Compound	Case	Theory	Remark	Total energy difference with respect to the wurtzite phase [meV per formula unit]
rock salt AlN with Li on 16.7% of the cation sites and P on 16.7% of the cation sites	stress-free, one quasi-random Al32Li8P8N48 cell	HSE06 on r2SCAN+rVV10 geometries	the same calculation in r2SCAN+rVV10 missed its lab check	180.3
Cd-substituted ZnS in the layered hexagonal phase, kept flat, with Cd at 4.17% cation-site occupancy	zero stress, one Zn46Cd2S48 special quasirandom structure (SQS)	DFT-LDA	not checked against measurements	354.6
rock salt-type AlN:Li,Si (4.17% Li, 8.33% Si, relative to all cations)	zero stress, one Al42Si4Li2N48 special quasirandom structure (SQS)	DFT (PBEsol)	the same calculation in r2SCAN+rVV10 missed its lab check	232.4
gallium-doped rocksalt ZnO, dopant site fraction 4.17%, compensating cation-vacancy site fraction 2.08%	zero stress, one Zn45Ga2O48 special quasirandom structure (SQS)	DFT-LDA	the same calculation in r2SCAN+rVV10 missed its lab check	183.9